Computed values

Task: estimate the optB88-vdW//rev-vdW-DF2 result for the reaction N2* → 2 N* on Ni-terminated δ-Ni2Si(100) (axes b < a < c) (remark: not checked against measurements).
Answer: reaction energy (each species adsorbed separately) 1.13 eV

Task: estimate the r2SCAN+rVV10 result for the reaction O-Hf(NEtMe)3* + O → O-Hf(NEtMe)2(NMeCHMe)* + OH (hydrogen abstraction by a radical; following O-H* + Hf(NEtMe)4 → O-Hf(NEtMe)3* + HNEtMe; the grafted Hf is bonded to two O of the surface) on monoclinic HfO2(-111) ALD starting surface with 2.3 terminal hydroxyls and 2.3 bridging hydroxyls (OH) per nm² (1.31 nm² cell) (remark: not checked against measurements).
Answer: reaction energy (from the separated reactants to the separated products) -0.77 eV and reaction energy (from the separated reactants to the separated products, at the best site found) -0.83 eV

Q: What does r2SCAN+rVV10//rev-vdW-DF2 give for the reaction Ru(tmm)(CO)2* → Ru(CO)2* + tmm* on Ru(0001) precovered with 9.8 O per nm² (1.02 nm² cell, tmm: trimethylenemethane) (remark: this method puts whole depositions too far uphill)?
A: The reaction energy (each species adsorbed separately) is -0.77 eV.

Q: What does rev-vdW-DF2 give for the reaction H2O* → OH* + H* on Si-terminated tetragonal MoSi2(112) precovered with 12.1 O per nm² (1.24 nm² cell) (remark: not checked against measurements; the surface itself rearranges; the layer rearranges into a higher form than its reference, and a lower one may exist; the layer has a lower arrangement that the search missed; may include a further rebuilding of the surface)?
A: The reaction energy (each species adsorbed separately) is -0.82 eV.

Q: What does optB88-vdW//rev-vdW-DF2 give for H–O bond cleavage in adsorbed OH on Co(0001), leaving H* and O* (remark: not checked against measurements)?
A: The reaction energy (each species adsorbed separately) is -0.29 eV.

Q: What does optB88-vdW//rev-vdW-DF2 give for loss of one Cl atom from adsorbed Al(CH3)ClI to the surface, forming Al(CH3)I* and Cl*, on Al-terminated Al3Ti(110) (remark: this method puts whole depositions too far uphill)?
A: The reaction energy (each species adsorbed separately) is 0.20 eV.

Task: estimate the r2SCAN+rVV10 result for the reaction Ru(EtCp)2 → Ru(EtCp)* + EtCp* (Ru(EtCp)2 = bis(ethylcyclopentadienyl)ruthenium) on wurtzite CoO(0001) with 5.7 bridging OH per nm² (a model of cobalt's native oxide) (1.40 nm² cell) (remark: not checked against measurements).
Answer: reaction energy (from the separated reactants to the adsorbed products, with the surface annealed) 0.62 eV

Task: estimate the RPBE//r2SCAN+rVV10 result for the reaction SiH2* → SiH* + H* (decomposition of an adsorbed fragment; the group's H moves to a surface Si atom that is bonded to its site) bridging neighbouring atoms of two dimers in one row (Si and Si) on (001)-(2×1) surface of Si, clean away from the reaction site (2.36 nm² cell) (remark: not checked against measurements; the reference surface relaxed to a lower form).
Answer: reaction energy -0.01 eV and reaction energy (to the product, at the best site found) -0.48 eV

Q: What does RPBE//rev-vdW-DF2 give for loss of one H atom from adsorbed SiHBr2 to the surface, forming SiBr2* and H*, on Si-terminated Mo3Si(110) (remark: not checked against measurements)?
A: The reaction energy (each species adsorbed separately) is 0.11 eV.

Q: What does HSE06-D3(BJ)//r2SCAN+rVV10 give for the reaction Ru(tmm)(CO)3 → Ru(tmm)(CO)2* + CO (Ru(tmm)(CO)3 = tricarbonyl(trimethylenemethane)ruthenium) on monoclinic ZrO2(-111), hydroxylated (4.5 bridging OH per nm²) (1.33 nm² cell) (remark: not checked against measurements)?
A: The reaction energy (from the separated reactants to the adsorbed products) is 0.25 eV, the reaction energy (from the separated reactants to the separated products) is 0.31 eV and the desorption energy of the gaseous product is 0.06 eV.

Q: What does rev-vdW-DF2//r2SCAN+rVV10 give for the reaction [C2H3O2]* + Ru(tmm)(CO)3 → [C2H3O2]Ru(tmm)(CO)2* + CO (Ru(tmm)(CO)3 = tricarbonyl(trimethylenemethane)ruthenium) at a full inhibitor layer of acetic acid (bound by AcOH + OH* → C2H3O2* + H2O; 3.8 per nm²) on amorphous-like RuO2 layer on Ru(0001) with 3.8 surface OH per nm² (modelling Ru's native oxide) (1.57 nm² cell) (remark: not checked against measurements; its electronic state is in doubt; one patch of a glass that a learned potential made)?
A: The reaction energy (from the separated reactants to the adsorbed products) is -0.23 eV and the reaction energy (from the separated reactants to the separated products) is 0.95 eV.

Task: estimate the rev-vdW-DF2 result for the reaction Si3H8* → SiH3SiHSiH3* + H* on Co/Si-terminated CoSi(100) (remark: not checked against measurements; an adsorbate has partly split).
Answer: reaction energy (each species adsorbed separately) -0.41 eV

Task: estimate the r2SCAN+rVV10//rev-vdW-DF2 result for the reaction Hf(NH)I2* → Hf(HI)NI* on Hf/N-terminated HfN(100) (remark: this method puts whole depositions too far uphill; the program warned about an electronic state).
Answer: reaction energy (each species adsorbed separately) 2.94 eV

Task: estimate the RPBE//rev-vdW-DF2 result for Br–H bond cleavage in adsorbed HBr on Mo(110), leaving Br* and H* (remark: not checked against measurements).
Answer: reaction energy (each species adsorbed separately) -2.48 eV

Q: What does optB88-vdW//rev-vdW-DF2 give for SiHCl3(ads) → SiHCl2(ads) + Cl(ads) on the W(110) surface (remark: not checked against measurements)?
A: The reaction energy (each species adsorbed separately) is -2.68 eV.

Task: estimate the RPBE//rev-vdW-DF2 result for BCl2(ads) → BCl(ads) + Cl(ads) on the Ni(111) surface (remark: not checked against measurements).
Answer: reaction energy (each species adsorbed separately) -0.94 eV

Task: estimate the rev-vdW-DF2 result for loss of one H atom from adsorbed (CH3)3CN to the surface, forming CH3C(CH2)(CH3)N* and H*, on Si-terminated TaSi2(10-12) (remark: not checked against measurements).
Answer: reaction energy (each species adsorbed separately) -0.34 eV

Q: What does rev-vdW-DF2 give for the reaction Me-amd* → CH3NC(CH3)NCH2* + H* on Ru/Si-terminated CsCl-type RuSi(110) (Me-amd: N,N'-dimethylacetamidinate) (remark: not checked against measurements)?
A: The reaction energy (each species adsorbed separately) is 0.39 eV.

Q: What does rev-vdW-DF2//r2SCAN+rVV10 give for the etch step (*O)SiCl3 + HCl(g) + H2O(g) → *OH + H2O(g) + SiCl4(g) (HCl breaking the last Si-O back bond, with H2O as the proton's relay; once the site has reacted with 1 HCl) on hydroxylated α-quartz SiO2(0001) (9.7 geminal silanols/nm²) (1.44 nm² cell) (remark: not checked against measurements)?
A: The reaction energy (from the separated reactants to the separated products) is -0.08 eV, the reaction energy (from the separated reactants to the adsorbed products, before desorption) is -0.73 eV and the desorption energy of both gaseous products is 0.65 eV.

Q: What does RPBE//rev-vdW-DF2 give for the reaction cyclo[CH(SiCl2)CHCHCHCH]* → (Cp)* + SiCl2* on Sc/Si-terminated ScSi(010) (axes c < a < b) (remark: not checked against measurements; the program warned about an electronic state)?
A: The reaction energy (each species adsorbed separately) is -1.17 eV.

Q: What does optB88-vdW//r2SCAN+rVV10 give for the reaction SiMe3(NHSiMe3) → SiMe3* + NHSiMe3* (SiMe3(NHSiMe3) = hexamethyldisilazane) on bare TiN(100) (1.16 nm² cell) (remark: not checked against measurements)?
A: The reaction energy (from the separated reactants to the adsorbed products) is -0.77 eV.

Task: estimate the rev-vdW-DF2 result for the reaction Hf(N(CH3)2)2* → Hf(CH3NCH2)(N(CH3)2)* + H* on Si-terminated HfSi(210) (axes b < c < a) (remark: this method puts whole depositions too far uphill).
Answer: reaction energy (each species adsorbed separately) 0.06 eV

Task: estimate the r2SCAN+rVV10 result for the reaction N-H* + HfCpCl3 → N-Hf(C5H5)Cl2* + HCl (HfCpCl3 = trichloro(cyclopentadienyl)hafnium) on AlN(0001) slab in which three of every four top aluminum atoms carry NH2 and the fourth carries NH3 (1.00 nm² cell) (remark: not checked against measurements; the adsorbed by-product has given its proton to another atom; the polar slab has an unscreened field).
Answer: reaction energy (from the separated reactants to the adsorbed products) 0.00 eV and desorption energy of the gaseous product 0.12 eV

Task: estimate the RPBE//r2SCAN+rVV10 result for the etch step (*Si)GeH3 + *Si-H → *Si + *Si + GeH4(g) (GeH4 leaving, with a neighbour's H; once the site has reacted with 2 H2) on (2×1)-reconstructed Si0.5Ge0.5(100) surface with each dimer atom terminated by one hydrogen atom (at the Ge that starts bonded to H at 1.53, H at 1.53, H at 1.54 and Si at 2.39 Å, whose 2.39 Å bond breaks, 1.22 nm² cell) (remark: not checked against measurements; may include the relief of strain in an etched pit; one random arrangement of the alloy).
Answer: reaction energy (to the adsorbed products, before desorption) 1.13 eV

Task: estimate the HSE06-D3(BJ)//r2SCAN+rVV10 result for the reaction [C5H9O2]* + MoO2Cl2 → Cl* + [C5H9O2]MoO2Cl* at a full inhibitor layer of pivalic acid (bound by tBuCOOH + OH* → C5H9O2* + H2O; 3.6 per nm²) on amorphous Al2O3 with 7.2 OH per nm² (1.11 nm² cell) (remark: not checked against measurements; one patch of a glass that a learned potential made; the slab has a lower form).
Answer: reaction energy (from the separated reactants to the adsorbed products) 0.75 eV

Task: estimate the rev-vdW-DF2 result for the reaction SiH2N(C(CH3)(NCH3))(CH3)* → SiHN(C(CH3)(NCH3))(CH3)* + H* on Si-terminated MnP-type RhSi(011) (axes b < a < c) (remark: not checked against measurements).
Answer: reaction energy (each species adsorbed separately) -0.17 eV

Task: estimate the optB88-vdW//rev-vdW-DF2 result for the reaction Ni(iPr-amd)* → Ni* + iPr-amd* on Si-terminated NiSi2(111) (iPr-amd: N,N'-diisopropylacetamidinate) (remark: this method puts whole depositions too far uphill).
Answer: reaction energy (each species adsorbed separately) 0.50 eV

Q: What does RPBE//rev-vdW-DF2 give for the dissociation of adsorbed SiF4 into adsorbed SiF3 and F on Si-precovered Ir(211) (16.4 Si atoms per nm²) (1.09 nm² cell) (remark: not checked against measurements; the surface itself rearranges; the layer rearranges into a lower form than its reference; the layer is metastable)?
A: The reaction energy (each species adsorbed separately) is -0.60 eV.

Q: What does ωB97M-V//r2SCAN+rVV10 give for the reaction [C2H3O2]* + Hf(OiPr)4 → OiPr* + [C2H3O2]Hf(OiPr)3 (Hf(OiPr)4 = tetraisopropoxohafnium) at a full inhibitor layer of acetic acid (bound by AcOH + NH2* → C2H3O2* + NH3; 4.3 per nm²), less one molecule per cell, on amorphous Si3N4 with surface densities of 4.3 NH2 and 4.3 NH per nm² (1.16 nm² cell) (remark: not checked against measurements; its edge-sharing tetrahedra may be unusually reactive; one patch of a glass that a learned potential made; the slab has a lower form)?
A: The reaction energy (from the separated reactants to the adsorbed products) is -1.46 eV and the reaction energy (from the separated reactants to the separated products) is -0.45 eV.

Q: What does rev-vdW-DF2 give for the reaction Al(CH3CH(CH2)CH3)3* + TiCpCl3* → Al(CH3CH(CH2)CH3)3Cl* + TiCpCl2* on Al-terminated γ-TiAl(110) (remark: this method puts whole depositions too far uphill)?
A: The reaction energy (each species adsorbed separately) is -1.06 eV.

Task: estimate the r2SCAN+rVV10//rev-vdW-DF2 result for loss of one H atom from adsorbed CHNH2 to the surface, forming CHNH* and H*, on Si-terminated CoSi2(111) (remark: not checked against measurements).
Answer: reaction energy (each species adsorbed separately) -0.53 eV

Q: What does r2SCAN+rVV10//rev-vdW-DF2 give for the reaction SiOCH(CH2N(CH3)2)(CH3)* → dmap* + Si* on Ni/Si-terminated NiSi(111) precovered with 7.8 O per nm² (1.16 nm² cell, dmap: 1-dimethylamino-2-propoxide) (remark: not checked against measurements; the surface itself rearranges; the layer rearranges into a lower form than its reference; the layer has a lower arrangement that the search missed; the search may have missed a lower arrangement of the layer)?
A: The reaction energy (each species adsorbed separately) is -0.42 eV.